crystal; symmetry; system; functional; remark; result
Sc6PdSi2; P31m, No. 157; -; HSE03; doubtful: the cell's symmetry or starting geometry may have kept it from a lower structure; average DOS within approximately ±0.4 eV of the Fermi level 1.010 states/eV per atom
AgAs2 (0 0 1); P2_1/c, No. 14; 11.6 Å film; r²SCAN+D3(BJ); -; ionisation energy 4.86 eV